First-principles data

Q: What does PBEsol give for InCrO2 [R-3m] (+1.5% biaxial strain in the (11-20) plane, other dimensions held)?
A: The calculated band gap E_g is 0.0 eV.

Q: What does r²SCAN+rVV10 give for CrWCu8 [P2/m]?
A: The density of electronic states g(E) within roughly 0.4 eV on either side of the Fermi level is 0.508 states/eV per atom.